With DFT (r2SCAN), we obtain for Rh interstitial in a-Y$_{2}$Si$_{2}$O$_{7}$ (0 charge state, average over supercells) (remark: a learned potential made the glass) an atoms-in-molecules charge of Rh at the migration TS of 0.03 e, a total magnetic moment at the transition state of migration of 1 μB, a shortest interatomic distance to Rh at the migration transition state of 2.12 angstrom and a deformation energy of the glass at the diffusion transition state of 1.18 eV.

With r²SCAN on r²SCAN+rVV10 geometries, we obtain for a surface Rh atom (bonded to H and 9 Rh, and to Si of the adsorbate; 0.1 Å above the adsorbate-free surface's top heavy atom; one of 3 alike) beside reacted SiH3(NEt2) (split into C4H10NSi (on Rh) and 3 × H (on Rh)) on bare Rh(111) surface (1.01 nm⁻² coverage) (remark: other products may be lower) a Q$_{Bader}$ of Rh (ground state) of -0.31 e and a q$_{Bader}$(Rh) with the core hole (hole charge included) of -0.35 e.

Calculations on one excess Rh atom in NiSi (nickel monosilicide) [No. 62] (on a Ni site, having kicked out the Ni atom) with DFT (r2SCAN) yield a q$_{Bader}$(Rh) of -1.17 e, a μ(Rh) of 0 μB, an Ω$_{rel}$ of 17.8 Å^3, a shortest rhodium-silicon distance of 2.31 angstrom and a shortest rhodium-nickel distance of 2.60 angstrom.